1. two-atom system of uncharged S and Rh in free space, energetically most favorable electronic state identified: scalar-relativistic r2SCAN E(next) − E(lowest) for the electron configurations found at R = 1.2 Å 0.70 eV, E(next) − E(lowest) for the electron configurations found at R = 1.3 Å 0.32 eV, E(next) − E(lowest) for the electron configurations found at R = 1.4 Å 0.15 eV, E(next) − E(lowest) for the electron configurations found at R = 1.5 Å 0.14 eV, E(next) − E(lowest) for the electron configurations found at R = 1.6 Å 0.22 eV, E(next) − E(lowest) for the electron configurations found at R = 1.8 Å 0.47 eV
2. amorphous InGaZnO4, H atom (neighbours Ga at 1.77 Å (which has 3 O), In at 1.84 Å (5 O), In at 2.44 Å (5 O); nearest O at 2.32 and 2.41 Å) at an O vacancy holding one H (charge 0; as H on metal; the missing O was bonded to 3 In and 1 Ga; nearest metals Ga at 1.7 Å, In at 2.0 Å, In at 2.3 Å, In at 2.5 Å and Ga at 3.4 Å): HSE06 on r2SCAN geometries (remark: a learned potential made the glass; this form is never the stable one in HSE06) spin-up minus spin-down s-electron count in the atomic PAW sphere 0.002 electrons
3. C2H5NO2 binding to [TiO(H2O)5]²⁺ in water (giving [TiO(C2H5NO2)(H2O)4]²⁺ + H2O), ligand, in any protonation state: glycinate: ωB97M-V/SMD//B3LYP-D4 with no outer waters (remark: not checked against measurements, and ωB97M-V/SMD's mean absolute error on binding constants is 8.1 log units) log10(K_eq) at T = 25 °C 4.3, standard-state reaction Gibbs free energy (25 °C) -24.3 kJ mol⁻¹
4. wurtzite AlN with Ca on 8.33% of the cation sites and Si on 8.33% of the cation sites, (0001) film at -2% biaxial strain, one quasi-random Al40Ca4Si4N48 cell: LDA (remark: not checked against measurements) low-frequency dielectric constant for E ⊥ c, clamped cell 8.44, clamped static relative permittivity along the c axis 10.10
5. gaseous Hf(CH3)Cp2(OH): ωB97X-D3(BJ) total dipole moment 2.01 D
6. the reaction N(CH3)2* → CH3NCH2* + H* on Mo(321): RPBE//rev-vdW-DF2 transition-state energy relative to the adsorbed reactant 0.57 eV
7. Si(110), with one H on each top Si atom, reaction Si2H6 → SiH2(SiH3)* + H* (opening one of the surface's Si-Si bonds), 1.25 nm² cell: ωB97M-V//r2SCAN+rVV10 with a CCSD(T) cluster correction (remark: not checked against measurements) ΔE_rxn (separated reactants → adsorbed products) 0.75 eV
8. gas-phase reaction B(vinyl)Cl2 → BCl2 + vinyl: CCSD(T)//PBE0-D3(BJ) (remark: not checked against measurements) BDE at 298 K 482.8 kJ mol⁻¹
9. RhAl atomic layer deposition (thermal, dose order Rh(acac)3, AlH(CH3)2, starting surface Al/Rh-terminated RhAl(110)), doses: 10 Pa for 2 s then 100 Pa for 10 s, with 5 s purges, acac: acetylacetonate: a mean-field microkinetic model on optB88-vdW//rev-vdW-DF2 (worse than guessing on published processes) (remark: this model missed its lab check; the model has no sink for the precursor's carbon, so any that stays limits growth; the cycles deposit an excess of the co-reactant's metal, with solid C favoured; the co-reactant alone keeps depositing its own metal) net GPC (Al, 300 °C) 8.6 atoms/nm², net GPC (Rh, 300 °C) 0.00 atoms/nm², net GPC (Al, 400 °C) 230 atoms/nm², net GPC (Rh, 400 °C) 0.00 atoms/nm²
10. amorphous indium gallium zinc oxide with an atomic ratio of In:Ga:Zn = 1:2:1, O atom (neighbours In at 2.09 Å (which has 4 O), In at 2.11 Å (5 O), Zn at 2.16 Å (4 O), In at 2.25 Å (6 O); 3.73 Å from the defect) at an O vacancy holding one H (charge 0; as H on metal; the missing O was bonded to 1 In and 2 Zn; nearest metals Zn at 1.8 Å, Zn at 1.8 Å, In at 2.6 Å, Ga at 3.3 Å and Ga at 3.7 Å): HSE06 on r2SCAN geometries (remark: a learned potential made the glass; this form is never the stable one in HSE06) spin-up minus spin-down s-electron count in the atomic PAW sphere 0.008 electrons, p component of the local spin magnetization in the PAW sphere 0.063 electrons
11. β-Pd2As, r²SCAN geometry: PBEsol resistivity–mean free path product for transport along a, constant-λ approximation 14.0 ×10⁻¹⁶ Ω m², (ρ₀λ)_c, constant mean free path 14.9 ×10⁻¹⁶ Ω m², product of bulk resistivity and electron mean free path ρ_0λ (constant λ, conductivity averaged over directions) 14.3 ×10⁻¹⁶ Ω m²
12. one Fe atom on free-standing graphene with a six-atom hole (one ring) whose 6 rim atoms each carry one H: rev-vdW-DF2 on r2SCAN+rVV10 geometries (remark: the same calculation in r2SCAN+rVV10 missed its lab check) binding strength at the deepest site, measured from the isolated atom (positive if bound) 0.98 eV, lowest-energy-site energy with respect to an adatom on the pristine monolayer -0.43 eV